tetragonal Hf₂Co₂Ir₂GaAl (P-4m2, No. 115) by DFT-r2SCAN → absolute local spin moment on Co including SOC 1.46 μ_B
La8Mg3 (C2/m) by DFT-r2SCAN → average Bader volume per La atom 35.9 Å^3, average Bader volume per Mg atom 31.0 Å^3
tetragonal CaCuP (I4₁md, No. 109) by DFT-r2SCAN → real dielectric function ε1(633 nm) 15, imaginary part of the dielectric function at 633 nm 18
tetragonal Hf₂NbRu₅B₂ (P4/mbm, No. 127) by DFT-r2SCAN → N_5d(EF) of Hf in states/(eV·Hf atom) 0.24, N_4d(EF) of Nb in states/(eV·Nb atom) 0.19, N_4d(EF) of Ru in states/(eV·Ru atom) 0.28, N_2p(EF) of B in states/(eV·B atom) 0.14
rhombohedral FrTl(SeO₄)₂ (R-3, No. 148) by r²SCAN shifted to the HSE06 gap → direct optical absorption onset E_onset at 1 μm⁻¹ 4.36 eV, theoretical energy difference ΔE (absorption onset minus band gap) 0.53 eV, direct optical absorption onset E_onset at 10 μm⁻¹ 4.89 eV, direct-transition absorption coefficient α(589 nm) 0.00 per μm, ideal PCE at 0.5 μm absorber thickness (direct transitions only) 0.0 %
orthorhombic Sr₂ZnTeS₅ (Cmc2₁, No. 36) by DFT-r2SCAN → electron effective mass 0.37 m0
orthorhombic Nb₈Ge (Fmmm, No. 69) by DFT-r2SCAN → bandwidth of hyperbolic dispersion 0.00 eV, average interband ε₂ between 800 and 2500 nm 81
hexagonal Sc₆MgTe₂ (P-62m, No. 189) by DFT-r2SCAN → bandwidth of hyperbolic dispersion 0.00 eV, average interband ε₂ between 800 and 2500 nm 28
V7Ru (Im-3m) by DFT-r2SCAN → Drude plasma frequency 5.88 eV, RMS Fermi velocity 3.77 ×10⁵ m/s, figure of merit ρ0λ 5.91 ×10⁻¹⁶ Ω m², spin polarization of the current -8 %
hexagonal Ca₁₀Pt₇Si₃ (P6₃/mcm, No. 193) by DFT-r2SCAN → number of electrons in occupied 5d states per Pt atom 9.4, centroid of the occupied Pt 5d PDOS (EF = 0) -3.29 eV, number of electrons in occupied 3p states per Si atom 3.5, centroid of the occupied Si 3p PDOS (EF = 0) -3.04 eV
monoclinic VWMo (C2/m, No. 12) by DFT-r2SCAN → shear elastic modulus 105 GPa, E-modulus 278 GPa, ν 0.32, ρ_calc 12.3 g/cm3, bulk modulus (K) 263 GPa, Ranganathan–Ostoja-Starzewski anisotropy index 0.38
CaCuIn4 (Cmcm) by DFT-r2SCAN → ρλ along the worst axis 20.8 ×10⁻¹⁶ Ω m²
trigonal Cs₂NbF₆ (P-3m1, No. 164) by DFT-r2SCAN → incompressibility 26 GPa
trigonal NaAsTeO₆ (P-31c, No. 163) by DFT-r2SCAN → mn* parallel to the (001) plane 0.41 m0, effective mass of electrons along the crystallographic c axis 0.82 m0
triclinic C₁₈H₁₂F₄I₂N₂ (P-1, No. 2) by r²SCAN+rVV10 shifted to the HSE06 gap → direct optical absorption onset E_onset at 1 μm⁻¹ 4.51 eV, theoretical energy difference ΔE (absorption onset minus band gap) 0.22 eV, direct optical absorption onset E_onset at 10 μm⁻¹ 4.73 eV, direct-transition absorption coefficient α(589 nm) 0.00 per μm, ideal PCE at 0.5 μm absorber thickness (direct transitions only) 0.0 %
monoclinic Cs₂Fe(CO₃)₂ (C2/m, No. 12) by r²SCAN+U shifted to the HSE06 gap → zero-frequency electronic refractive index 1.70, electronic dielectric constant 2.90, 589 nm refractive index 1.72, static electronic birefringence 0.149, Δn(589 nm) 0.160, Abbe number (νd) 47